compound & symmetry & method & result \\
\hline
trigonal MgLaCu₂P₂ & P3̄m1 & HSE06 hybrid DFT & electronic density of states near the Fermi level (within about 0.2 eV) 0.228 states/eV per atom; modulus of rigidity (Hill average) 38.85 GPa; E_VRH 101.7 GPa; elastic tensor component C11 200.4 GPa; elastic tensor component C12 62.63 GPa; elastic tensor component C13 55.45 GPa \\
rhombohedral diyttrium tritelluride & R3̄c & PET-MAD-S 1.6 (machine-learned potential) & V/N 36.0 A^3/atom \\